Calculated properties

r²SCAN predicts that monoclinic Sr5Ga6O14 in P21/c, No. 14 has a nearest neighbours (Ga–O) of 1.80 Å and a nearest neighbours (Sr–O) of 2.35 Å.